HSE06 predicts that cubic MgMn3O4 (space group P-43m) has an average volume per atom of 12.8 Å^3/atom.

r2SCAN predicts that LiVN (space group F-43m) has an average volume per atom of 9.4 Å^3/atom.

r2SCAN predicts that delta-Al3FeSi2 (space group Pbcn) has an average volume per atom of 14.2 Å^3/atom.

r²SCAN+rVV10 gives triclinic Bi3Cu3Si2 (space group P1) an average volume per atom of 21.8 Å^3/atom.

r²SCAN+rVV10 gives monoclinic As4C2Y5 (space group C2/m) an average volume per atom of 21.7 Å^3/atom.

r²SCAN+rVV10 predicts that TlLaTe2 (space group R-3m) has an average volume per atom of 37.3 Å^3/atom.

r2SCAN gives orthorhombic Al3Mn2Zn (space group Pmma) an average volume per atom of 14.2 Å^3/atom.

r2SCAN gives V3C2 (space group Fddd) an average volume per atom of 10.3 Å^3/atom.

r2SCAN predicts that tetragonal Al4Fe3Pd (space group I4/mmm) has an average volume per atom of 13.0 Å^3/atom.

PBEsol gives Ti2Co2NiCuIn2 (space group P-4m2) an average volume per atom of 13.8 Å^3/atom.

r²SCAN+rVV10 gives GeRu2O7 (space group P21/c) an average volume per atom of 10.1 Å^3/atom.

PBEsol predicts that hexagonal Be4MoTi (space group P63/mmc) has an average volume per atom of 10.4 Å^3/atom.

r2SCAN gives tetragonal N5Nb2ScZn (space group P4/mmm) an average volume per atom of 12.9 Å^3/atom.

r²SCAN+rVV10 gives ZrTiWS7 (space group Pmma) an average volume per atom of 24.0 Å^3/atom.

r²SCAN+rVV10 gives monoclinic AgNiPS4 (space group P21/c) an average volume per atom of 19.5 Å^3/atom.

r2SCAN predicts that monoclinic BaK2O3Sr (space group P21/m) (spin-unpolarized) has an average volume per atom of 25.1 Å^3/atom.

r2SCAN gives LuGaO (space group P21/c) an average volume per atom of 16.0 Å^3/atom.

r²SCAN+rVV10 gives triclinic Cu2Fe2S5W (space group P-1) an average volume per atom of 17.5 Å^3/atom.

r2SCAN predicts that monoclinic O7V3 (space group C2/c) has an average volume per atom of 11.6 Å^3/atom.

r²SCAN+rVV10 gives orthorhombic NbS4W (space group Pmma) an average volume per atom of 18.9 Å^3/atom.

r²SCAN+U+rVV10 gives monoclinic O4Pb3Ti (space group Cm) an average volume per atom of 17.4 Å^3/atom.

r2SCAN predicts that orthorhombic In2SnTi (space group Pmma) has an average volume per atom of 22.9 Å^3/atom.

r2SCAN predicts that tetragonal Bi4Ni4Zr3 (space group I-42m) has an average volume per atom of 21.4 Å^3/atom.

r²SCAN+U gives CoPtGa2O6 (space group I212121) an average volume per atom of 10.9 Å^3/atom.